Calculated properties

Task: estimate the DD-PBE0 on HSE06 geometries result for a Rh-for-Al substitution (Rh_Al) in sapphire (Al2O3) (charge -1, spin 1/2, about C1 symmetry, nucleus: O with 3 Al at 1.78 to 1.93 Å and 1 Rh at 2.21 Å, 2.21 Å from the atom with the most spin).
Answer: ¹⁷O hyperfine coupling (Axx + Ayy + Azz)/3 -80.2 MHz, electron–nuclear dipolar coupling constant T for ¹⁷O (A∥ = A_iso + 2T) -15.8 MHz, eQV_zz/h at the ¹⁷O nucleus 2.42 MHz and integrated spin magnetization in the atom's Voronoi volume 0.092 electrons

Q: What does DFT (r2SCAN) give for wurtzite AlN alloyed with Ga and Gd at 16.7% and 16.7% of the cation sites, respectively (stress-free, single Al32Ga8Gd8N48 special quasirandom structure, collective polarization reversal through the hexagonal-BN-like intermediate) (remark: the same calculation in r2SCAN+rVV10 missed its lab check; real films switch at far lower fields)?
A: The Ec,int from the path's maximum slope, forward direction is 34.4 MV/cm and the Ec (intrinsic, max. path slope, backward) is 34.4 MV/cm.

Q: What does HSE06 on r²SCAN geometries give for a Zn atom (bonded to 5 O; 3.98 Å from the defect) at an O vacancy holding one H (charge +1; as H on metal; the missing O was bonded to 4 Zn; nearest metals Zn at 1.9 Å, Zn at 1.9 Å, Zn at 2.1 Å, Zn at 2.6 Å and Zn at 3.2 Å) in a-InZnO (In:Zn = 1:5) (remark: such values missed their lab check; a learned potential made the glass)?
A: The C_Q(⁶⁷Zn) is 22.0 MHz.

Q: What does r²SCAN+rVV10 give for a shorted capacitor of polar (Pca21) Hf0.5Zr0.5O2 (111) between Ru(0001) electrodes (6 cation planes thick, ordered alloy, hcp Ru strained to fit the film, abrupt single-domain model, polarization counted from cubic fluorite, with Mg in place of all the outermost cations and 1 O removed for each outermost cation at its top interface, polarized toward the top interface, planes counted from the interface that the polarization points away from) (remark: not checked against measurements)?
A: The cation–anion polar displacement along the film normal in cation plane 1 is 0.16 Å, the cation–anion polar displacement along the film normal in cation plane 2 is 0.19 Å, the cation–anion polar displacement along the film normal in cation plane 3 is 0.18 Å, the cation–anion polar displacement along the film normal in cation plane 4 is 0.17 Å and the cation–anion polar displacement along the film normal in cation plane 5 is 0.15 Å.

Q: What does DFT (LDA) give for monoclinic ZrO2 (P21/c) alloyed with La and Mo at 12.5% and 6.25% of the metal sites, respectively (unstressed, disorder represented by a single Zr26La4Mo2O64 quasirandom cell) (remark: not checked against measurements; the monoclinic phase is strongly distorted)?
A: The calculated E_gap (counting any defect levels) is 2.01 eV.

Q: What does RPBE on r²SCAN geometries give for Be_Pt at the (111) CTB in Pt in No. 225 (remark: not checked against measurements)?
A: The segregation energy at the site closest to the fault plane (negative = bound) is 0.038 eV and the segregation energy at the lowest-energy site near the fault (negative = bound) is -0.022 eV.

Q: What does r²SCAN+rVV10 give for a H-for-S substitution (H_S) in ordered GeSe0.75S0.25 in No. 2 (ordered alloy)?
A: The Q_Bader(H), q = +1 is -0.37 e and the Q_Bader(H), q = -1 is -0.38 e.

Task: estimate the HSE06 on r²SCAN geometries result for an O atom (bonded to 2 In and 1 Zn; to 2 In and 2 Zn without the defect; 2.90 Å from the defect) at an O vacancy holding one H (charge +1; as H on metal; the missing O was bonded to 1 In, 1 Ga and 1 Zn; nearest metals Ga at 1.7 Å, Zn at 1.8 Å, In at 2.3 Å, Zn at 3.4 Å and In at 3.5 Å) in amorphous phase of In-Ga-Zn-O with 5:1:3 cation stoichiometry (remark: such values missed their lab check; a learned potential made the glass).
Answer: ¹⁷O NMR quadrupolar coupling parameter C_Q 5.23 MHz

Task: estimate the hybrid DFT (HSE06) result for the Ga-Ga pair (Ga_Mg–Ga_Mg) in MgO in No. 225 (charge -1, spin 1/2, about C2h symmetry, nucleus: Mg with 6 O at 2.07 to 2.12 Å, 4.23 Å from the atom with the most spin, mean of 2 alike) (remark: this charge is never the stable one; the isotropic part lacks core polarization).
Answer: magnesium-25 hyperfine interaction along the principal axis of weakest coupling -2.28 MHz, principal value of A(²⁵Mg) with the second-largest magnitude -2.29 MHz and largest-magnitude ²⁵Mg A-tensor eigenvalue -2.86 MHz

Task: estimate the r²SCAN+rVV10 on rescaled rev-vdW-DF2 geometries result for subsurface interstitial O under the Ni/Si-terminated NiSi(010) surface (axes b < a < c, 1.7 O atoms/nm², most stable site 2.15 to 4.3 Å deep) (remark: the same calculation in rev-vdW-DF2 missed its lab check on pure metals; metastable, as a structure with a displaced host atom lies lower).
Answer: absorption energy E_abs (O from gaseous H2O minus H2, negative values exothermic) 2.20 eV and energy difference ΔE with respect to O at the surface adsorption site 3.46 eV

Q: What does PBEsol on r²SCAN geometries give for Pd on Au's site in AuAl2 in Fm-3m (rich limits set by the pure elements or spontaneous vacancies, ignoring other compounds) (remark: not checked against measurements)?
A: The solution energy of Pd under Au-rich conditions, relative to bulk Pd is -0.58 eV and the solution energy of Pd under Al-rich conditions, relative to bulk Pd is -1.93 eV.

Task: estimate the r²SCAN on r²SCAN+rVV10 geometries result for the reaction S-S + CH3OH → S-OCH3 + H-S of one molecule with one S-S bond in a-GeS2 (at one 2.06 Å bond picked as typical, with the attacked S bonded to 1 S and 1 Ge, and the leaving S to 2 S at an angle of 107° to the bond) (remark: not checked against measurements; a learned potential made the glass).
Answer: ΔE(free molecule + empty glass → pre-reaction complex) -0.19 eV

Task: estimate the CCSD(T)//ωB97X-D3(BJ) result for ion-pair production in the gas phase (e + Ni(CO)3(OH2) → H2O⁺ + Ni(CO)3⁻ + e) (remark: not checked against measurements; some of this molecule's thresholds have a large triples correction).
Answer: 0 K thermochemical limit for the reaction 11.81 eV

Task: estimate the RPBE result for Ga at the Σ5 (001) twist grain boundary in fcc Cu (areal solute density 1/0.64 nm⁻²) (remark: the same calculation in r2SCAN missed its lab check).
Answer: E_seg,min (from a bulk Cu substitutional site, negative if bound) -0.11 eV

Task: estimate the HSE06+D3(BJ)//r²SCAN+rVV10 result for a 6-atom In cluster on the bare, p(2×2)-reconstructed Si(100) surface with buckled dimers (best structure from the search, no reaction with the substrate) (remark: the same calculation in r2SCAN+rVV10 missed its lab check; the flat form isn't level).
Answer: binding energy per atom relative to isolated adatoms (positive = bound) 0.41 eV, average energy per atom needed to remove all atoms of the cluster from the surface to vacuum as free atoms 3.09 eV and energy required to break up into separate 4- and 2-atom clusters on the surface 0.39 eV

Q: What does DFT-PBEsol give for the band of the C-C stretch of CH bonded to two C and Hf (mixed with the bend of CH bonded to two C and Hf; C-C stretch of CH3 bonded to C; the 3rd highest in wavenumber of 3 such; 2 modes per cell) at the reacting site after the step O-H* + Hf(MeCp)2Me(OMe) → O-Hf(MeCp)2Me* + MeOH on Q³ α-cristobalite SiO2(101) surface (4.9 SiOH nm⁻²) (1.6 nm² surface cell) (remark: the product may have lower forms)?
A: The bond length averaged over the stretching bonds is 1.417 Å.

Q: What does r²SCAN+rVV10 give for adsorbed ZrCl4 on fluorinated bixbyite-phase In2O3(111) with an F density of 10.1 nm⁻² (molecularly adsorbed at 0.56 per nm²) (remark: one of several forms of this termination; a bond of the surface opens)?
A: The shortest bond from adsorbate Cl to surface In is 2.52 Å, the shortest bond from adsorbate Zr to surface F is 2.05 Å and the largest-magnitude change in Zr-Cl bond length on adsorption (signed) is 0.411 Å.

Q: What does DFT-PBEsol give for the band of the bend of OH bonded to Ga (the lower in wavenumber of 2 such; one mode per cell) at the reacting site before the step O-H* + HfCl4 → O-HfCl3* + HCl on amorphous InGaZnO4 with 6.9 OH per nm² (1.2 nm² cell) (remark: not checked against measurements; one small patch, and a learned potential made the glass; rough, from few k-points)?
A: The total in-plane IR intensity per cell (both components added) is 89 km/mol.

Q: What does DFT (r2SCAN) give for a Sb-for-Ga substitution (Sb_Ga) in cubic GaP (total magnetic moment 0 μB for q = 0 and 1 μB for q = -1) (remark: one charge would lose its carrier to a band; such barriers missed their lab check, and real ones can be far lower)?
A: The classical barrier to electron trapping by the defect in charge state 0, from configuration-coordinate curves is 0.08 eV.

Q: What does ωB97X-D3(BJ) give for the transition state of the gas-phase insertion NbH3Cp2 + SiCl2 → NbH2(SiHCl2)Cp2 (singlet path)?
A: The interatomic distance R(Nb-H) of the cleaving bond is 1.85 Å, the Mayer bond order of the breaking Nb–H bond is 0.44, the distance between the Nb and Si atoms of the bond being made is 2.77 Å, the Mayer bond index for the forming Nb-Si bond is 0.70, the distance between the Si and H atoms of the bond being made is 1.62 Å and the Mayer bond index for the forming Si-H bond is 0.49.

Task: estimate the DFT (r2SCAN) result for interstitial O atom in the vicinity of the a-SiO2/a-InGaZnO4 interface (1.8 Å into the amorphous InGaZnO4 from interface 1, bonded to 1 In + 1 Si + 1 Zn at charge +2, bonded to 1 In + 1 Si + 1 Zn at charge -2) (remark: one site in one model; shallow levels aren't counted; includes a wider rearrangement of the stack; the defect moves or rebonds away from this site; its depth differs with its charge).
Answer: stable charge state at the a-InGaZnO4 VBM 1 e and equilibrium charge state at EF = EC in a-InGaZnO4 -2 e

Q: What does HSE06 on r²SCAN geometries give for an In atom (bonded to 5 O at 2.05 to 2.19 Å) in a-InGaO (In:Ga = 1:2) (sample 4, generated by quenching, no defect introduced) (remark: such values missed their lab check, which had only other elements; a learned potential made the glass)?
A: The ¹¹⁵In NMR quadrupolar coupling parameter C_Q is 175 MHz.

Task: estimate the r²SCAN on HSE06 geometries result for a Co-for-Y substitution (Co_Y) in bixbyite Y2O3 (charge +2, spin 3, on the Y site with 6 O at a mean 2.28 Å, about C1 symmetry, nucleus: Y with 6 O at 2.20 to 2.45 Å, 3.81 Å from the atom with the most spin) (remark: a lower, rearranged state exists).
Answer: integrated spin magnetization in the atom's Voronoi volume -0.008 electrons

Q: What does DLPNO-CCSD(T)/CBS//B3LYP-D4 plus ωB97M-V/SMD solvation give for the cleavage by aqueous HF of the Hf–N bond in a HfF3-NH2 cluster modeling the oxidized surface of hafnium nitride (microsolvated by 3 extra waters, 1 mol/L etchant, metal binds the entering ligand first) (remark: this method missed its lab check; the change with temperature is unreliable; the metal has fewer neighbors than in many solids, so may react far more easily than its film; the metal may hold too few waters; ωB97M-V's barriers on metals are below measured ones)?
A: The log10 of the Eyring rate constant per bond (s⁻¹) at 80 °C and 1 M etchant is 5.9.